Calculated properties

Compound	System	Theory	Remark	Shift of the electron barrier (positive if the effective work function rises) [eV]
C on O's site in a stack of monoclinic HfO2(001) between TiN(111) electrodes	1.4 Å from the electrode's outer plane at interface 1, at a site bonded to 2 Hf + 1 Ti, 6.3×10¹³ per cm²	r²SCAN	one site in one model; the defect moves or rebonds away from this site; only its sign was checked against measurements	-0.03
Y-for-Hf substitution in a monoclinic HfO2(010) stack with Mo(110) electrodes on both sides	2.6 Å from the electrode's outer plane at interface 1, at a site bonded to 1 Mo + 5 O, 9.4×10¹³ per cm²	r²SCAN	one site in one model; only its sign was checked against measurements	0.09